Zn2SnSiO6 (R3), +3.6% biaxial strain in the (11-20) plane, other dimensions held; HSE06; calculated band gap 3.22 eV
CoSnO2 (P6_3/mmc), on the lattice of CrSnO2; LDA+SOC; calculated band gap 0.00 eV
Mg2ScNbO6 (Fm-3m); PBEsol; calculated band gap 1.14 eV
aluminum orthoniobate (AlNbO4) (F-43m); HSE06; calculated band gap 6.59 eV
CsTiO6Br (P312); LDA; calculated band gap 1.01 eV
AlSeCl7 (P1); HSE06+D3(BJ); calculated band gap 4.11 eV
HfVTi2N4 (Pmmm); r²SCAN+D3(BJ)-ATM; calculated band gap 0.00 eV
iron distannide (FeSn2) (I4/mcm); BLYP (remark: not the ground state); calculated band gap 0.00 eV
Cs2TaNbO6 (Imm2); HSE06; calculated band gap 5.44 eV
Cd3ZnS3Te (Pm), -0.5% biaxial strain in the (010) plane; PBEsol+SOC; calculated band gap 0.58 eV
Ta2CB (P-3m1), on the lattice of Ta2CN; HSEsol+SOC; calculated band gap 0.00 eV
In5Ga2N3As4 (R3m); vdW-DF3-opt2; calculated band gap 0.00 eV